Calculated properties

r2SCAN predicts that MgHgSeTe (Cm) has a bulk modulus of 43 GPa.
TM predicts that YZrAs$_{2}$ (R$\bar{3}$m) has a DOS near E$_{F}$ (about ±0.2 eV) of 0.417 states/eV per atom and a Fermi-surface average of v$_{F}$ of 5.898 10⁵ m/s.
r2SCAN gives Pb$_{2}$CdSSe$_{2}$ (Imm2) an average volume per atom of 26.3 Å^3/atom.
TPSS predicts that Hf$_{3}$Zr (Pmm2) (in the Sc$_{3}$Zr lattice) has a calculated E$_{g}$ of 0.00 eV.